Relaxed structures from a DFT study of these cases:
- HfCl4 adsorbed on a full inhibitor layer of (dimethylamino)trimethylsilane (bound by SiMe3(NMe2) → SiC3H9* + C2H6N*; 0.7 per nm²) on dried amorphous SiO2, with strained, exposed Si and 1.4 free OH per nm²
- the reaction O-H* + HfCl4 → O-HfCl3* + HCl at a full inhibitor layer of (dimethylamino)trimethylsilane (bound by SiMe3(NMe2) → SiC3H9* + C2H6N*; 0.7 per nm²) on dried amorphous SiO2, with strained, exposed Si and 1.4 free OH per nm²
- the reaction HfCl4 → HfCl3* + Cl* at a full inhibitor layer of (dimethylamino)trimethylsilane (bound by SiMe3(NMe2) → SiC3H9* + C2H6N*; 0.7 per nm²) on dried amorphous SiO2, with strained, exposed Si and 1.4 free OH per nm²
- the reaction O-[C3H9Si]* + HfCl4 → O-HfCl3* + [C3H9Si]Cl at a full inhibitor layer of (dimethylamino)trimethylsilane (bound by SiMe3(NMe2) → SiC3H9* + C2H6N*; 0.7 per nm²) on dried amorphous SiO2, with strained, exposed Si and 1.4 free OH per nm²

They can include metastable forms and reference structures, such as a clean host or a free molecule. Learned potentials proposed many of the starting structures, and made any amorphous part.

A slab (C5Cl4H23HfNO58Si30), relaxed in r2SCAN+rVV10 with the first 34 atoms held:
122
Lattice="12.0481 0 0 -0.1842 12.0409 0 0 0 27.5" pbc="T T F"
H 6.495 8.504 6
H 1.397 2.37 6.221
H 5.891 4.253 6.189
H 11.44 11.547 6.235
O 0.269 11.591 6.618
O 0.771 2.226 6.933
O 8.161 3.645 7.092
H 10.633 4.226 7.212
Si 6.606 3.958 7.436
Si 6.571 8.685 7.449
Si 0.771 0.764 7.654
O 7.192 10.182 7.743
H 2.94 4.14 7.884
Si 9.444 3.98 8.027
O 5.941 2.668 8.148
O 7.549 7.546 8.092
O 5.076 8.57 8.086
O 2.237 0.405 8.21
O 6.488 5.182 8.481
O 9.145 0.083 8.704
O 11.695 0.874 8.784
O 9.067 5.368 8.81
O 3.884 10.753 8.875
O 9.703 2.679 8.951
Si 7.654 6.183 8.968
Si 7.948 10.878 9
Si 3.326 0.06 9.347
Si 10.2 1.178 9.301
Si 4.285 9.267 9.312
O 8.806 9.659 9.647
O 2.968 8.441 9.835
O 6.863 11.426 10.101
O 5.329 9.28 10.562
O 2.308 11.819 10.685
Si 3.108 4.329 9.322
O 3.212 5.918 9.483
Si 5.377 2.48 9.63
O 4.474 1.149 9.662
O 4.426 3.712 10.023
O 1.858 3.687 10.124
O 6.7 2.56 10.531
O 7.357 6.398 10.552
Si 2.89 7.03 10.58
O 10.435 1.15 10.893
O 1.414 6.692 11.181
Si 9.079 9.469 11.259
O 11.786 3.378 11.457
Si 1.34 3.354 11.609
O 10.533 10.069 11.569
O 9.13 3.248 11.705
O 4.061 7.139 11.699
Si 7.095 11.584 11.722
Si 7.714 2.449 11.756
O 8.97 7.948 11.799
O 8.131 0.897 11.904
Si 10.542 2.439 11.873
Si 7.679 6.979 12.033
Si 5.008 8.449 11.977
Si 1.941 0.31 12.095
O 7.984 10.305 12.117
O 1.962 1.953 12.157
O 0.234 11.896 12.245
O 6.405 7.868 12.544
O 1.768 4.574 12.663
Si 1.15 6.121 12.674
Si 11.312 10.746 12.804
O 5.876 11.769 12.79
O 4.206 9.413 13.004
O 6.922 2.895 13.067
O 7.998 5.839 13.147
O 11.682 6.004 13.238
O 2.613 11.614 13.238
O 10.857 1.995 13.383
O 0.164 9.55 13.418
O 1.825 7.276 13.609
O 10.299 11.47 13.851
Si 3.382 10.406 14.004
H 2.173 3.603 14.165
Si 1.046 8.542 14.32
Si 10.257 0.933 14.471
Si 7.44 2.435 14.536
Si 5.864 11.89 14.454
O 8.727 1.464 14.633
Si 8.258 5.47 14.729
Si 11.371 6.24 14.842
O 2.288 9.492 14.841
H 8.847 8.684 14.909
O 4.445 11.221 14.926
O 6.222 1.411 14.987
O 7.059 11.002 15.024
O 7.886 3.904 15.135
O 9.814 5.873 15.068
O -0.1 7.754 15.213
Cl 2.288 2.897 15.266
O 0.258 5.242 15.728
O 7.371 6.419 15.687
H -0.065 11.294 15.746
H 9.864 9.791 15.835
Cl 3.835 5.851 15.899
H 6.452 6.185 15.851
C 8.988 9.144 15.891
N 10.988 0.977 15.984
H 5.657 8.509 15.952
Si 7.481 10.116 16.367
C 11.993 0.051 16.468
H 9.998 2.765 16.494
H 9.193 8.347 16.607
H 0.9 0.559 16.651
C 6.025 9.051 16.827
C 10.738 2.076 16.902
Hf 1.805 5.173 16.887
H 11.656 2.639 17.095
H 5.201 9.652 17.218
H 11.49 11.63 17.41
H 8.704 11.974 17.413
H 6.299 8.313 17.584
C 7.887 11.32 17.728
H 10.368 1.705 17.865
H 7.029 11.947 17.982
Cl 1.407 7.039 18.203
Cl 1.871 3.512 18.527
H 8.201 10.804 18.639

A slab (C5Cl3H22HfNO58Si30), relaxed in r2SCAN+rVV10 with the first 34 atoms held:
120
Lattice="12.0481 0 0 -0.1842 12.0409 0 0 0 27.5" pbc="T T F"
H 6.495 8.504 6
H 1.397 2.37 6.221
H 5.891 4.253 6.189
H 11.44 11.547 6.235
O 0.269 11.591 6.618
O 0.771 2.226 6.933
O 8.161 3.645 7.092
H 10.633 4.226 7.212
Si 6.606 3.958 7.436
Si 6.571 8.685 7.449
Si 0.771 0.764 7.654
O 7.192 10.182 7.743
H 2.94 4.14 7.884
Si 9.444 3.98 8.027
O 5.941 2.668 8.148
O 7.549 7.546 8.092
O 5.076 8.57 8.086
O 2.237 0.405 8.21
O 6.488 5.182 8.481
O 9.145 0.083 8.704
O 11.695 0.874 8.784
O 9.067 5.368 8.81
O 3.884 10.753 8.875
O 9.703 2.679 8.951
Si 7.654 6.183 8.968
Si 7.948 10.878 9
Si 3.326 0.06 9.347
Si 10.2 1.178 9.301
Si 4.285 9.267 9.312
O 8.806 9.659 9.647
O 2.968 8.441 9.835
O 6.863 11.426 10.101
O 5.329 9.28 10.562
O 2.308 11.819 10.685
Si 3.109 4.323 9.327
O 3.236 5.915 9.464
Si 5.38 2.476 9.63
O 4.477 1.144 9.661
O 4.432 3.708 10.025
O 1.869 3.7 10.155
O 6.708 2.549 10.525
O 7.352 6.396 10.55
Si 2.896 7.021 10.558
O 10.431 1.145 10.896
O 1.404 6.698 11.117
Si 9.076 9.464 11.259
O 11.788 3.365 11.47
Si 1.346 3.364 11.645
O 10.531 10.059 11.578
O 9.13 3.238 11.715
O 4.059 7.129 11.688
Si 7.089 11.578 11.721
Si 7.714 2.441 11.756
O 8.964 7.944 11.799
O 8.128 0.888 11.915
Si 10.545 2.431 11.88
Si 7.673 6.974 12.029
Si 5.003 8.439 11.97
Si 1.936 0.308 12.095
O 7.978 10.298 12.117
O 1.959 1.945 12.157
O 0.232 11.878 12.259
O 6.399 7.859 12.544
Si 1.115 6.142 12.607
O 1.721 4.61 12.672
Si 11.3 10.739 12.818
O 5.864 11.761 12.784
O 4.205 9.395 13.008
O 6.912 2.887 13.062
O 7.991 5.83 13.14
O 11.623 6.093 13.131
O 2.606 11.587 13.228
O 10.849 1.989 13.398
O 1.8 7.29 13.546
O 0.114 9.54 13.479
O 10.275 11.463 13.855
Si 3.373 10.387 13.999
Si 1.038 8.518 14.319
Si 5.846 11.881 14.446
Si 10.243 0.923 14.474
Si 7.426 2.424 14.53
O 8.714 1.457 14.638
Si 8.256 5.452 14.715
Si 11.364 6.214 14.751
H 8.793 8.651 14.845
O 2.283 9.466 14.84
O 4.433 11.205 14.924
O 6.208 1.401 14.984
O 9.819 5.845 15.045
O 7.043 10.993 15.016
O 7.876 3.893 15.131
O -0.065 7.679 15.236
Cl 2.172 2.136 15.374
O 0.272 5.105 15.48
Cl 3.781 5.563 15.514
O 7.379 6.401 15.687
H 6.461 6.158 15.838
C 8.96 9.101 15.827
H 9.839 9.743 15.753
H 5.642 8.476 15.93
H 11.743 11.129 15.883
N 10.976 0.957 15.99
Hf 1.898 4.315 16.09
Si 7.47 10.081 16.334
H 10.245 2.897 16.365
H 9.175 8.297 16.532
C 11.576 11.938 16.594
C 6.011 9.021 16.802
H 0.69 0.271 16.917
C 10.784 2.094 16.869
H 11.751 2.489 17.208
H 5.192 9.631 17.189
H 8.66 11.969 17.361
H 11.066 11.52 17.471
H 6.286 8.289 17.564
C 7.898 11.266 17.709
H 10.221 1.818 17.771
H 7.027 11.845 18.025
Cl 1.803 4.304 18.401
H 8.291 10.747 18.586

A slab (C5H23NO58Si30), relaxed in r2SCAN+rVV10 with the first 34 atoms held:
117
Lattice="12.0481 0 0 -0.1842 12.0409 0 0 0 27.5" pbc="T T F"
H 6.495 8.504 6
H 1.397 2.37 6.221
H 5.891 4.253 6.189
H 11.44 11.547 6.235
O 0.269 11.591 6.618
O 0.771 2.226 6.933
O 8.161 3.645 7.092
H 10.633 4.226 7.212
Si 6.606 3.958 7.436
Si 6.571 8.685 7.449
Si 0.771 0.764 7.654
O 7.192 10.182 7.743
H 2.94 4.14 7.884
Si 9.444 3.98 8.027
O 5.941 2.668 8.148
O 7.549 7.546 8.092
O 5.076 8.57 8.086
O 2.237 0.405 8.21
O 6.488 5.182 8.481
O 9.145 0.083 8.704
O 11.695 0.874 8.784
O 9.067 5.368 8.81
O 3.884 10.753 8.875
O 9.703 2.679 8.951
Si 7.654 6.183 8.968
Si 7.948 10.878 9
Si 3.326 0.06 9.347
Si 10.2 1.178 9.301
Si 4.285 9.267 9.312
O 8.806 9.659 9.647
O 2.968 8.441 9.835
O 6.863 11.426 10.101
O 5.329 9.28 10.562
O 2.308 11.819 10.685
Si 3.094 4.311 9.33
O 3.167 5.902 9.497
Si 5.375 2.483 9.629
O 4.472 1.151 9.662
O 4.437 3.723 10.019
O 1.872 3.622 10.132
O 6.699 2.547 10.534
O 7.339 6.399 10.545
Si 2.868 7.031 10.581
O 10.431 1.142 10.895
O 1.387 6.75 11.18
Si 9.077 9.455 11.259
O 11.79 3.367 11.461
Si 1.35 3.352 11.637
O 10.536 10.033 11.588
O 9.129 3.239 11.704
O 4.056 7.132 11.688
Si 7.095 11.575 11.721
Si 7.715 2.438 11.754
O 8.954 7.935 11.798
O 8.132 0.886 11.918
Si 10.546 2.435 11.866
Si 7.657 6.974 12.024
Si 4.997 8.442 11.969
Si 1.936 0.3 12.1
O 7.985 10.297 12.116
O 1.94 1.935 12.194
O 0.238 11.851 12.258
O 6.393 7.866 12.546
O 1.75 4.606 12.621
Si 1.137 6.126 12.66
Si 11.311 10.711 12.824
O 5.873 11.755 12.788
O 4.199 9.399 13.006
O 6.929 2.879 13.072
O 7.949 5.814 13.125
O 11.653 6.059 13.2
O 2.609 11.595 13.242
O 10.848 1.993 13.384
O 0.129 9.516 13.489
O 1.834 7.26 13.613
O 10.289 11.458 13.856
Si 3.375 10.388 14.006
Si 1.052 8.499 14.348
Si 5.86 11.873 14.449
Si 10.261 0.922 14.465
Si 7.443 2.42 14.539
O 8.739 1.461 14.672
Si 8.227 5.464 14.702
Si 11.346 6.221 14.813
H 8.833 8.669 14.881
O 2.289 9.471 14.855
O 4.446 11.2 14.929
O 6.228 1.393 14.99
O 9.766 5.903 15.022
O 7.061 10.99 15.02
O 7.875 3.898 15.137
O -0.059 7.681 15.267
H 11.924 4.228 15.628
O 0.155 5.145 15.676
O 7.328 6.408 15.664
H -0.069 11.259 15.706
H 6.416 6.157 15.817
H 9.882 9.748 15.802
C 8.993 9.12 15.864
N 11.039 0.974 15.961
H 5.67 8.519 16.01
C 0.013 0.046 16.406
Si 7.51 10.117 16.358
H 0.99 0.538 16.497
H 10.113 2.792 16.489
H 9.189 8.313 16.572
C 10.848 2.084 16.876
C 6.055 9.072 16.87
H 11.793 2.616 17.057
H 5.244 9.69 17.262
H 11.618 11.668 17.386
H 8.776 11.973 17.357
H 6.34 8.348 17.636
C 7.961 11.329 17.701
H 10.488 1.735 17.853
H 7.116 11.967 17.971
H 8.296 10.815 18.606

A slab (C5Cl4H23HfNO58Si30), relaxed in r2SCAN+rVV10 with the first 34 atoms held:
122
Lattice="12.0481 0 0 -0.1842 12.0409 0 0 0 27.5" pbc="T T F"
H 6.495 8.504 6
H 1.397 2.37 6.221
H 5.891 4.253 6.189
H 11.44 11.547 6.235
O 0.269 11.591 6.618
O 0.771 2.226 6.933
O 8.161 3.645 7.092
H 10.633 4.226 7.212
Si 6.606 3.958 7.436
Si 6.571 8.685 7.449
Si 0.771 0.764 7.654
O 7.192 10.182 7.743
H 2.94 4.14 7.884
Si 9.444 3.98 8.027
O 5.941 2.668 8.148
O 7.549 7.546 8.092
O 5.076 8.57 8.086
O 2.237 0.405 8.21
O 6.488 5.182 8.481
O 9.145 0.083 8.704
O 11.695 0.874 8.784
O 9.067 5.368 8.81
O 3.884 10.753 8.875
O 9.703 2.679 8.951
Si 7.654 6.183 8.968
Si 7.948 10.878 9
Si 3.326 0.06 9.347
Si 10.2 1.178 9.301
Si 4.285 9.267 9.312
O 8.806 9.659 9.647
O 2.968 8.441 9.835
O 6.863 11.426 10.101
O 5.329 9.28 10.562
O 2.308 11.819 10.685
Si 3.084 4.316 9.325
O 3.167 5.907 9.488
Si 5.365 2.49 9.625
O 4.474 1.15 9.668
O 4.42 3.723 10.015
O 1.856 3.633 10.12
O 6.689 2.591 10.521
O 7.334 6.398 10.543
Si 2.874 7.031 10.578
O 10.435 1.15 10.894
O 1.393 6.753 11.179
Si 9.125 9.443 11.236
O 11.792 3.378 11.468
O 10.591 10.014 11.539
Si 1.352 3.361 11.632
Si 7.716 2.468 11.726
O 9.132 3.264 11.665
O 4.065 7.127 11.683
O 8.981 7.925 11.767
Si 7.14 11.563 11.752
O 8.116 0.913 11.862
Si 10.539 2.453 11.855
Si 7.673 6.984 12.009
Si 4.999 8.441 11.965
Si 1.931 0.313 12.091
O 8.066 10.304 12.105
O 1.949 1.946 12.181
O 0.228 11.88 12.249
O 6.408 7.88 12.531
O 1.769 4.609 12.613
Si 1.152 6.126 12.657
Si 11.322 10.713 12.793
O 4.194 9.406 12.987
O 6.096 11.642 13.024
O 6.95 2.905 13.052
O 7.98 5.835 13.114
O 11.669 6.048 13.196
O 2.597 11.596 13.223
O 10.803 2.018 13.38
O 0.143 9.524 13.459
O 1.837 7.261 13.614
O 10.263 11.445 13.797
Si 3.36 10.39 13.987
Si 1.054 8.509 14.332
Si 10.249 0.902 14.431
Si 7.457 2.422 14.516
H 7.706 8.575 14.53
O 8.691 1.367 14.617
Si 8.275 5.438 14.67
H 9.471 8.436 14.703
Si 5.836 11.918 14.651
Si 11.378 6.222 14.808
O 2.286 9.473 14.841
H 8.68 10 14.844
O 4.398 11.201 14.917
O 6.168 1.507 14.971
O 9.8 5.9 15.012
O 7.973 3.875 15.092
C 8.579 8.943 15.069
O -0.077 7.709 15.243
O 7.318 6.32 15.65
H -0.038 4.27 15.712
O 0.213 5.197 15.693
H 11.682 11.025 15.823
O 6.763 11.291 15.828
N 11.101 0.94 15.883
H 1.059 0.246 16.016
H 6.575 5.858 16.044
H 10.489 2.909 16.293
C -0.148 11.987 16.284
H 0.192 2.585 16.547
C 11.222 2.173 16.634
H 5.867 8.872 16.701
Si 8.336 8.701 16.89
H -0.182 11.846 17.368
H 10.527 7.764 17.539
C 6.573 8.555 17.47
H 9.261 6.526 17.592
Cl 4.706 0.645 17.745
H 11.035 2.006 17.699
H 6.372 7.51 17.71
Cl 9.062 10.625 17.674
Hf 6.762 12.028 17.679
Cl 8.033 2.04 17.841
C 9.486 7.571 17.806
H 6.383 9.114 18.387
H 9.376 7.733 18.881
Cl 6.675 11.166 19.881

A slab (C2Cl3H14HfNO58Si29), relaxed in r2SCAN+rVV10 with the first 34 atoms held:
108
Lattice="12.0481 0 0 -0.1842 12.0409 0 0 0 27.5" pbc="T T F"
H 6.495 8.504 6
H 1.397 2.37 6.221
H 5.891 4.253 6.189
H 11.44 11.547 6.235
O 0.269 11.591 6.618
O 0.771 2.226 6.933
O 8.161 3.645 7.092
H 10.633 4.226 7.212
Si 6.606 3.958 7.436
Si 6.571 8.685 7.449
Si 0.771 0.764 7.654
O 7.192 10.182 7.743
H 2.94 4.14 7.884
Si 9.444 3.98 8.027
O 5.941 2.668 8.148
O 7.549 7.546 8.092
O 5.076 8.57 8.086
O 2.237 0.405 8.21
O 6.488 5.182 8.481
O 9.145 0.083 8.704
O 11.695 0.874 8.784
O 9.067 5.368 8.81
O 3.884 10.753 8.875
O 9.703 2.679 8.951
Si 7.654 6.183 8.968
Si 7.948 10.878 9
Si 3.326 0.06 9.347
Si 10.2 1.178 9.301
Si 4.285 9.267 9.312
O 8.806 9.659 9.647
O 2.968 8.441 9.835
O 6.863 11.426 10.101
O 5.329 9.28 10.562
O 2.308 11.819 10.685
Si 3.092 4.31 9.328
O 3.172 5.901 9.489
Si 5.374 2.484 9.629
O 4.474 1.149 9.664
O 4.433 3.722 10.018
O 1.87 3.618 10.127
O 6.694 2.553 10.541
O 7.339 6.401 10.543
Si 2.87 7.029 10.576
O 10.429 1.139 10.896
O 1.387 6.739 11.167
Si 9.088 9.455 11.256
O 11.793 3.359 11.468
Si 1.355 3.348 11.636
O 10.547 10.032 11.584
O 9.133 3.24 11.702
O 4.059 7.129 11.682
Si 7.107 11.575 11.719
Si 7.715 2.448 11.758
O 8.961 7.936 11.791
O 8.126 0.893 11.92
Si 10.547 2.431 11.869
Si 7.66 6.98 12.018
Si 4.998 8.438 11.968
Si 1.937 0.296 12.102
O 8.001 10.304 12.119
O 1.943 1.93 12.193
O 0.241 11.845 12.279
O 6.401 7.877 12.536
O 1.761 4.602 12.613
Si 1.143 6.121 12.65
Si 11.307 10.704 12.835
O 5.897 11.734 12.809
O 4.202 9.4 13.003
O 6.939 2.892 13.081
O 7.961 5.819 13.112
O 11.661 6.043 13.193
O 2.62 11.593 13.239
O 10.837 1.988 13.39
O 0.112 9.504 13.509
O 1.84 7.264 13.589
O 10.267 11.452 13.85
Si 3.371 10.377 14.004
Si 1.054 8.484 14.347
Si 10.251 0.914 14.47
Si 5.836 11.893 14.454
Si 7.446 2.438 14.55
O 8.723 1.447 14.681
Si 8.223 5.48 14.687
Si 11.357 6.19 14.808
O 2.286 9.465 14.849
O 4.441 11.196 14.931
O 6.222 1.403 14.989
O 9.775 5.885 15.02
O 7.013 10.996 15.135
O 7.889 3.912 15.152
O -0.032 7.64 15.267
O 7.232 6.466 15.502
H 11.904 4.19 15.623
O 0.159 5.101 15.661
H -0.047 11.26 15.675
N 11.011 0.938 15.975
H 1.024 0.605 16.338
C 0.066 0.07 16.35
H 7.076 6.344 16.44
Cl 9.661 9.205 16.507
H 10.029 2.704 16.574
Hf 7.636 10.281 16.78
C 10.821 2.033 16.909
H 11.747 2.612 17.038
H 11.774 11.718 17.361
Cl 6.04 8.835 17.646
H 10.54 1.655 17.898
Cl 8.045 0.024 18.243
